First-principles data

When GaB4P5 [Cm] (+2.4% biaxial strain in the (001) plane) is calculated with GFN1-xTB (tight binding), the me* is 0.09 m₀.
When Cd2WMoO8 [P2] is calculated with PBEsol (remark: doubtful: the k-points may have missed a band edge, or a crossing of bands), the me* is 1.72 m₀.
We ran WC on TiBrCl [P4/nmm] (remark: doubtful) and found that its me* is 1.09 m₀.
We ran GLLB-SC on ZrGeSi2O8 [C2] (-1.5% biaxial strain in the (100) plane) and found that its me* is 0.77 m₀.
We ran LDA on MgZn3SSe3 [Pm] ((001) biaxial strain, ε = +2%) and found that its me* is 0.12 m₀.
When bismuth sodium titanate [R3] (under 4 GPa pressure) is calculated with LDA (remark: doubtful), the me* is 1.15 m₀.
When Sc2InGaO6 [Cm] is calculated with PBEsol, the me* is 0.46 m₀.
When Pb2ZrSnO6 [P4/mmm] is calculated with PBEsol, the me* is 0.27 m₀.
When zinc silicon nitride [P3m1] is calculated with r²SCAN, the me* is 0.24 m₀.
When Zn3GeO4 [R3m] is calculated with vdW-DF-cx (remark: doubtful: the gap is so narrow that the bands may be inverted), the me* is 0.16 m₀.
We ran PBE+D3(BJ) on Ga2Al2Sb3As [Fmm2] and found that its me* is 0.12 m₀.
When double perovskite Cs2AgInF6 (uniaxial ε_[001] = +3%, ε⊥ = 0) is calculated with GLLB-SC, the me* is 0.51 m₀.
When SrSbSe3 [R-3] is calculated with PBE+D3(BJ), the me* is 0.71 m₀.
When Ba3HfSn2O9 [P4/mmm] is calculated with PBE, the me* is 0.23 m₀.
We ran PBEsol on Al6P5As [Cm] (constrained to the Ga6P5As lattice) (remark: doubtful) and found that its me* is 0.31 m₀.
We ran PBEsol on bismuth niobate [Cmmm] and found that its me* is 0.52 m₀.
When InGaAl2O6 [Cm] is calculated with PBE, the me* is 0.30 m₀.
We ran RPBE on MgZn6O7 [Cm] ((001) biaxial strain, ε = +0.5%) and found that its me* is 0.19 m₀.
We ran PBEsol+D3(BJ) on a sheet of InSe and found that its me* is 0.18 m₀.
We ran LDA on ScGa2AlO6 [Cm] and found that its me* is 0.35 m₀.
We ran vdW-DF-cx on OsSnSe [Pmn2_1] and found that its me* is 0.73 m₀.
We ran PBE on NaInF4 [R-3m] and found that its me* is 0.58 m₀.
We ran GFN1-xTB (tight binding) on Ag3CuI4 [P-43m] and found that its me* is 0.30 m₀.
When PbZn4S5 [I-4m2] is calculated with PBE, the me* is 0.72 m₀.